We ran DFT-LDA on CsRbAu2S4 (space group P4/m) (remark: doubtful: it includes the strain energy of another functional's geometry) and found that its ΔE_mix vs. P4/mbm RbAuS₂ and P4/mbm CsAuS₂ is 1.439 meV per atom.